Calculated properties

Compound & Symmetry & Case & Method & Remark & Result \\
\hline
CoMn & P4/mmm, #123 & - & r²SCAN & doubtful: the cell isn't fully relaxed & V/N 12.2 Å3/atom \\
AgPS & Pnma & +4.5% shear strain between [010] and [100] & TPSS & - & computed bandgap energy 0.23 eV \\